First-principles data

WF6 + Al(CH3)2Cl → WClF5 + Al(CH3)2F (gas-phase ligand exchange) by ωB97X-D3(BJ) (ωB97X-V for some structures) -> transition-state entropy at 298 K and 1 bar (relative to the separated reactants, singlet path, step 2 of 2) -160.9 J/(mol K), zero-point contribution to the transition-state enthalpy (relative to the separated reactants, singlet path, step 2 of 2) 3.2 kJ/mol
vapor-phase oxidative addition (OA) step MoBr4 + H2 → MoH2Br4 by ωB97X-D3(BJ) -> transition-state entropy at 298 K and 1 bar (relative to the separated reactants, singlet path) -125.2 J/(mol K), zero-point contribution to the transition-state enthalpy (relative to the separated reactants, singlet path) 16.1 kJ/mol
AlH(CH3)2 + Zn(C2H5)2 → AlH(C2H5)(CH3) + Zn(C2H5)(CH3) (gas-phase ligand exchange) by ωB97X-D3(BJ) -> transition-state entropy at 298 K and 1 bar (relative to the separated reactants, singlet path) -189.0 J/(mol K), zero-point contribution to the transition-state enthalpy (relative to the separated reactants, singlet path) 5.7 kJ/mol
vapor-phase oxidative addition (OA) step Ru(CH2CHCHCH2)(CO)2 + SiH4 → RuH(CH2CHCHCH2)(SiH3)(CO)2 by ωB97X-D3(BJ) -> transition-state entropy at 298 K and 1 bar (relative to the separated reactants, singlet path, step 2 of 2) -159.5 J/(mol K), zero-point contribution to the transition-state enthalpy (relative to the separated reactants, singlet path, step 2 of 2) 9.6 kJ/mol